{"compound": "HfZrO4", "space_group": "Pc", "system": "Al on Zr's site next to Si on Hf's site, polar orthorhombic phase, Hf and Zr in alternate (001) planes, charge -1, C1 symmetry", "method": "PBEsol at r²SCAN's lattice", "average distance between the defect Si and its 3 neighbouring O atoms in a supercell of 96 lattice sites sampled at a single k-point [Å]": 1.769}
{"compound": "monoclinic HfO2", "system": "pair made of a Si substitutional on Hf and a Sc substitutional on Hf, charge state -2, C1 symmetry", "method": "RPBE at r²SCAN's lattice", "average distance between the defect Si atom and 3 neighboring O atoms [Å]": 1.692}